Within DFT-PBEsol, TiNb₂C (P6₃/mmc) is found to have a density of states within about 0.2 eV of the Fermi level of 1.138 states/eV per atom.
Within rMS-RPBEl, the (001) face of Ba₃AuAg₃ (C2/m) (15.9 Å thin film) is found to have a density of states within about 0.2 eV of the Fermi level of 0.578 states/eV per atom.